Q: What does DFT (PBEsol) give for tetragonal Ca$_3$MnO$_7$Re (space group #107)?
A: The DOS within ~0.4 eV of E$_F$ is 0.245 states/eV per atom, the spin polarisation near the Fermi level is 18.80 % and the maximum site-projected spin moment is 2.782 μB.

Q: What does r2SCAN meta-GGA give for hexagonal Au$_2$CuSn$_3$ (space group #194)?
A: The DOS within ~0.4 eV of E$_F$ is 0.326 states/eV per atom.

Q: What does r2SCAN meta-GGA give for MnFe2Ga (space group I4/mmm) (+2.25% biaxial strain in the (001) plane)?
A: The DOS within ~0.4 eV of E$_F$ is 0.841 states/eV per atom, the spin polarisation near the Fermi level is -34.52 % and the maximum site-projected spin moment is 3.533 μB.

Task: estimate the PBE+D3(BJ) result for WMo2ReS8 (space group P-6m2).
Answer: DOS within ~0.4 eV of E$_F$ 0.254 states/eV per atom

Task: estimate the DFT (PBE) result for Ti3W2Al11 (space group P4mm) (-1.6% uniaxial strain along [110]).
Answer: DOS within ~0.4 eV of E$_F$ 0.389 states/eV per atom

Q: What does GFN1-xTB (tight binding) give for Mo3ReS8 (space group Imm2) (uniaxially strained by +1.5% along [100]) (remark: doubtful: it relaxed to a cell whose proportions differ from the given one's by over 8%)?
A: The DOS within ~0.4 eV of E$_F$ is 0.225 states/eV per atom, the strain energy is 1.433 meV per atom and the tension-positive uniaxial stress is 1.650 GPa.

Task: estimate the DFT (PBEsol) result for hexagonal O$_{18}$TlW$_6$ (space group #183) (remark: doubtful).
Answer: DOS within ~0.4 eV of E$_F$ 0.078 states/eV per atom

Task: estimate the GFN1-xTB (tight binding) result for trigonal Nb$_3$S$_7$SeW (space group #156) (+0.5% biaxial strain in the (0001) plane).
Answer: DOS within ~0.4 eV of E$_F$ 0.761 states/eV per atom, strain energy 0.489 meV per atom and average in-plane stress (tensile positive) 0.740 GPa

Task: estimate the DFT (PBEsol) result for CuAl5 (space group P-3m1) (-3% uniaxial strain along [0001]).
Answer: DOS within ~0.4 eV of E$_F$ 0.353 states/eV per atom, strain energy 3.710 meV per atom and tension-positive uniaxial stress -1.592 GPa

Task: estimate the LDA (VWN) result for TaMo2ReS8 (space group P2/m) (at 4.5 GPa).
Answer: DOS within ~0.4 eV of E$_F$ 0.495 states/eV per atom

Q: What does DFT (PBE) give for hexagonal In$_3$LiNi$_6$Sb$_3$ (space group #187)?
A: The DOS within ~0.4 eV of E$_F$ is 0.497 states/eV per atom.

Q: What does DFT (PBEsol) give for monoclinic Ag$_5$CuSn$_2$ (space group #6) (-2% uniaxial strain along [010])?
A: The DOS within ~0.4 eV of E$_F$ is 0.257 states/eV per atom, the strain energy is 2.066 meV per atom and the tension-positive uniaxial stress is -2.037 GPa.